Simulation summary

Formula & Space group & Case & Theory & Cell volume per atom [A^3/atom] \\
\hline
Mg$_2$Pb$_2$SnS$_5$ & R3m & - & DFT (LDA) & 22 \\
Ir$_5$Pt & P4/mmm & - & SevenNet-0 (machine-learned potential) & 15 \\
AlBN$_2$ & R3m & ε_[0001] = -0.75%, uniaxial & PET-OMat-S (machine-learned potential) & 8 \\
Sr2RuGa & R3m & - & DFT-HSE06 & 33 \\
Cs$_4$AgAuPAs & Cm & - & optB88-vdW & 35 \\
HgZnSe2 & Pna21 & - & MACE-MPA-0 (machine-learned potential) & 27 \\
SnNbAsO$_6$ & P312 & - & DFT-r2SCAN & 12 \\
Cs$_2$BeO$_2$ & I4/mmm & - & SCAN+rVV10 & 24 \\
V$_5$RhGa$_2$ & P$\bar{4}$m2 & - & DFT-r2SCAN & 13 \\
SiSn & P$\bar{6}$m2 & - & PET-OMAD-S (machine-learned potential) & 27 \\
Sc$_2$Ge & P6$_3$/mmc & - & SevenNet-l3i5 (machine-learned potential) & 20 \\
MgY$_2$Ag & P4/mmm & - & DFT-HSE06 & 26 \\